According to PBEsol, a dilute Sb solute in Ti4GeSi3 (P21/m) has an enthalpy of solution of Sb substituting for Si of 1.21 eV, a ΔH_sol(Sb on Si site) at saturation of 1.34 eV and a volume change per Sb atom substituting for Si of 10.2 Å³.